(100) AgLiMoO4 surface (I-4, No. 82), 12.6 Å film; r2SCAN+rVV10; γ_surf: 0.44 J/m^2
(0001) Mg4Pt3 surface (R-3m, No. 166), 14.1 Å film; r²SCAN (remark: doubtful); electronic density of states near the Fermi level (within about 0.2 eV): 0.333 states/eV per atom
Ba3Bi2O9Sc (P-3m1, No. 164), neutral barium vacancy (V_Ba) (site 2 of 2), 30-atom cell, from the pure elements; MS-PBEl (remark: doubtful: it includes the strain energy of another functional's geometry); ΔEf: 6.87 eV
(0001) Pt3Sn surface (P6_3/mmc, No. 194), 9.2 Å film; r2SCAN+SOC (remark: doubtful: it includes the strain energy of another functional's geometry); γ_surf: 1.19 J/m^2
AgMgP (F-43m, No. 216), neutral magnesium vacancy (V_Mg), 24-atom cell; r²SCAN; average outward relaxation of the first-neighbor shell around the defect: 0.033 Å; maximum host-atom displacement: 0.160 Å
(001) NdP5 surface (P2_1/m, No. 11), 5.2 Å film; GGA-PBEsol (remark: doubtful: the result may owe much to the strain of another method's geometry); electronic density of states near the Fermi level (within about 0.2 eV): 0.563 states/eV per atom
RuSb2Sr (P4/nmm, No. 129); HSE; calculated bandgap energy: 0.00 eV
Ag5Al (Pmmn), neutral Ag vacancy (site 2 of 3), 24-atom cell, Al-rich; DFT-LDA (remark: doubtful: it includes the strain energy of another functional's geometry); ΔEf: 1.07 eV
CsCaInBr6 (P312), Rb substituting for Cs, 1 in 6; optB88-vdW (remark: doubtful: it includes the strain energy of another functional's geometry); energy of substitution: 0.14 eV
AlHfPd5 (P4/mmm, No. 123); optB88-vdW; electronic density of states near the Fermi level (within about 0.4 eV): 0.198 states/eV per atom
Na2ZrTeO6 (R-3), (11-20) surface, 5.5 Å film; OFR2 (remark: doubtful: it includes the strain energy of another functional's geometry); γ_surf: 1.14 J/m^2
C4NNb5 (R-3m, No. 166), selenium-for-nitrogen substitution (Se_N), 1 in 4; SOGGA11; electronic density of states near the Fermi level (within about 0.4 eV): 0.376 states/eV per atom
HfCo3Al2 (P-3m1), Ir substituting for Co (next to 4 Al and 4 Hf), 1 in 18; DFT-LDA; electronic density of states near the Fermi level (within about 0.4 eV): 0.628 states/eV per atom; spin polarization near EF: 7.88 %; net spin magnetization integrated over the cell: 3.447 μ_B; largest local magnetic moment (spin contribution): 0.254 μ_B
Co4MnNi4, thin film exposing the (100) face, about 11 Å thick (on the ordered crystal's own axes), with Pd for the outermost Ni; vdW-DF2; net magnetization: 1.27 μB per atom
Cl5CsFTcTl (Imm2, No. 44); optB88-vdW (remark: doubtful: it includes the strain energy of another functional's geometry); ΔE_mix vs. I4mm Cs2TcFCl5 and I4mm Tl2TcFCl5: 4.846 meV atom⁻¹
(11-20) Pb2SSnTe2 surface (P-3m1, No. 164), 8.8 Å film; vdW-DF2; CBM depth below vacuum: 3.76 eV
Co3NiTi4 (Amm2, No. 38); r2SCAN+rVV10; cell volume per atom: 13.0 A^3/atom
HfSiW (Pnma, No. 62); LAK; electronic density of states near the Fermi level (within about 0.4 eV): 0.349 states/eV per atom
(11-20) FeNi2Pt2 surface (R3m, No. 160), 8.0 Å film; optB88-vdW; WF: 4.68 eV
Ag4AlIn3Sr2 (P-4m2, No. 115), neutral silver-on-indium antisite defect (Ag_In) (4-fold site), 30-atom cell, from the pure elements; r2SCAN+SOC (remark: doubtful: it includes the strain energy of another functional's geometry); ΔEf: 0.58 eV
Ag2Au2BiSn (I4mm, No. 107), neutral bismuth vacancy (V_Bi), 30-atom cell; r2SCAN+SOC; electronic density of states near the Fermi level (within about 0.4 eV): 0.342 states/eV per atom
SnB4O7 (Pmn21); DD-r2SCANH; calculated max. energy gap near EF: 5.809 eV; calculated energy separation between the highest filled and lowest empty states: 5.809 eV
Ba2NiSi3 (P-62m), Ge substituting for Si (site 1 of 2), 1 in 18; PET-MAD-S 1.6 (machine-learned potential); energy of substitution: -0.11 eV
(110) Ba4Cl4Si surface (C2/m, No. 12), 13.2 Å film; MS1; ionization energy: 2.65 eV